First-principles data

## Mg6 Pb2 Si1(110) surface (Immm)
r2SCAN results
valence band maximum below the vacuum level: 3.42 eV

## Sc2O3 (R-3c), (01-12) surface
r2SCAN results
valence band maximum below the vacuum level: 5.59 eV

## CaAl2As2O7 (R-3c), (11-20) surface
r2SCAN results
valence band maximum below the vacuum level: 6.68 eV

## ordered SrZr0.2Ti0.8O3(01-12) surface (R-3m)
r2SCAN results
valence band maximum below the vacuum level: 5.92 eV